Computed values

r2SCAN+D3(BJ) predicts that LiYI4 (P2/m) has an atomic volume of 37.1 Å^3/atom.
BLYP gives Al₆Rh₂CoRu₃ (Cmmm) a density of states N(E) averaged over approximately EF ± 0.4 eV of 0.552 states/eV per atom and an alloy formation enthalpy from the P4/mmm parent compounds RuCoAl₂ and RuRhAl₂ of 7.008 meV/atom.
mBEEF gives SnTaO3 (C2) a formation energy per atom of -2.33 eV/atom.
r2SCAN+D3(BJ) gives InY₄Se₃ (I4/mmm) a formation energy per atom of -1.73 eV/atom.
PET-OMAD-S (machine-learned potential) gives GaAgAu₂Ba (I4̄m2) a formation energy per atom of -0.41 eV/atom.
HSE gives Co4V2SiGe3 (Amm2) (remark: doubtful: the cell isn't fully relaxed) an atomic volume of 14.4 Å^3/atom.
HISS gives the (11-20) surface of MgZn2P2 (P-3m1) (9.8 Å film) a CBM depth below vacuum of 3.60 eV.
WC predicts that Li at the Zn position (Li_Zn) (next to 2 Pd and 10 Zn) in Zn₈Pd (I4/mmm) (site fraction 1/24) has a density of states N(E) averaged over approximately EF ± 0.4 eV of 0.243 states/eV per atom.
r2SCAN+D3(BJ)-ATM predicts that the (101) surface of ScV2Ga4 (I4/mmm) (16.0 Å film) has a density of states N(E) averaged over approximately EF ± 0.2 eV of 0.637 states/eV per atom.
HSE gives the (001) surface of Rh2ZnIn5 (P42/m) (7.1 Å film) a theoretical bandgap energy of 0.00 eV.
MACE-MPA-0 (machine-learned potential) predicts that Re substituting for In in CuAu-ordered CuInS2 (P-4m2) (1 in 8) has a substitution energy of 2.63 eV.
rVV10 predicts that As at the Se position (As_Se) in Ge₂S₃Se (Cm) (site fraction 1/6) has a substitution energy of 1.20 eV.